Calculated properties

## Pt2SnSe3 [P-3m1]
r²SCAN results
interband part of Im ε(ω) at a photon energy of 3 eV: 14
interband part of Im ε(ω) at a photon energy of 5 eV: 7.3

## Hf3AuC2 [P63/mmc]
r²SCAN results
interband part of Im ε(ω) at a photon energy of 3 eV: 12
interband part of Im ε(ω) at a photon energy of 5 eV: 8.1

## Sc4AgGa3 [P4/mmm]
r²SCAN results
interband part of Im ε(ω) at a photon energy of 3 eV: 13
interband part of Im ε(ω) at a photon energy of 5 eV: 8.6

## HfPd3Zn2 [P-3m1]
r²SCAN results
interband part of Im ε(ω) at a photon energy of 3 eV: 9.6
interband part of Im ε(ω) at a photon energy of 5 eV: 8.1